First-principles data

formula  system  theory  remark  Bader net atomic charge of the reacting W at the saddle point [e]  Bader net atomic charge of the reacting S at the saddle point [e]  Bader net atomic charge of the reacting Si at the saddle point [e]  Bader net atomic charge of the reacting N at the saddle point [e]
clean (110) facet of W  reaction [S]* + SiH(NMe2)3 → NMe2* + [S]SiH(NMe2)2* (SiH(NMe2)3 = tris(dimethylamino)silane) at a full inhibitor layer of butanethiol (bound by BuSH → C4H9* + S* + ½ H2; 2.7 per nm²), 1.48 nm² cell  r2SCAN+rVV10  an unconfirmed saddle  0.46  -1.00  2.70  -1.14